Computed values

H-covered AlN(000-1) surface, reaction CH3(g) + H* → CH4(g) (abstraction by a radical) at a surface N atom, H on 75% of the outermost-layer atoms, 1.00 nm² cell by r2SCAN+rVV10 (remark: charges from the smooth valence density) → Bader charge of the reacting N atom at the transition state -1.86 e, Bader charge of the reacting H atom at the transition state 0.25 e, Bader charge of the reacting C atom at the transition state -0.10 e